Computed values

[rVV10] bismuth sulfobromide (P21/m), 2D form, 2-layer: CBM effective mass = 0.24 m_0
[DFT (r2SCAN)] HgPb4Se5 (C2/m): CBM effective mass = 0.16 m_0
[HISS] AuScCaTe3 (P21/m): CBM effective mass = 0.40 m_0
[DFT (r2SCAN)] BaPdSe2 (Cmcm): CBM effective mass = 0.44 m_0
[DFT (PBEsol)] LaMnSbO6 (P312): CBM effective mass = 1.12 m_0
[PBEsol+D3] Ga2TeSe (Pnma), sheet, 1 layer: CBM effective mass = 0.17 m_0
[WC] Cd2Zn2Mg4TeSSe6 (Cm): CBM effective mass = 0.13 m_0
[rVV10] Pt3Hf2S7Se3 (Cm), 2D form, 1-layer slab: CBM effective mass = 0.48 m_0
[DFT (PBEsol)] In3Al2P5 (C2): CBM effective mass = 0.12 m_0
[hybrid DFT (HSE06)] SrTeO4 (P2/c): CBM effective mass = 0.52 m_0
[rVV10] InSbSTe2 (Pm), 2D form, 1-layer slab: CBM effective mass = 0.25 m_0
[rVV10] Y2CI2 (R-3m): CBM effective mass = 0.47 m_0
[DFT (PBEsol)] ordered In0.6Ga0.4P (C2): CBM effective mass = 0.07 m_0
[DFT (PBEsol)] CASN (P21): CBM effective mass = 1.05 m_0
[hybrid DFT (HSE06)] Cd4AtCl7 (P1) (remark: doubtful: it relaxed to a cell whose proportions differ from the given one's by over 8%): CBM effective mass = 0.48 m_0
[DFT (r2SCAN)] V4Hg3ZnO14 (C2): CBM effective mass = 1.92 m_0
[r2SCAN+rVV10] MgTeMoO6 (P21212) (remark: doubtful): CBM effective mass = 1.60 m_0
[r2SCAN+D3(BJ)-ATM] HfMoO4 (I41/amd): CBM effective mass = 1.02 m_0
[DFT (PBEsol)] VFr2OF5 (I4mm): CBM effective mass = 7.85 m_0
[DFT (LDA)] Bi2CaO6 (P-31m): CBM effective mass = 0.27 m_0
[r2SCAN+D3(BJ)-ATM] Ga5InSe5S (Cm): CBM effective mass = 0.15 m_0
[rev-vdW-DF2] SnSeS (Pc): CBM effective mass = 0.20 m_0
[DFT (r2SCAN)] ZnHg2MgTe4 (R3m): CBM effective mass = 0.04 m_0
[DFT (PBEsol)] AgCd2BSe4 (I-4): CBM effective mass = 0.07 m_0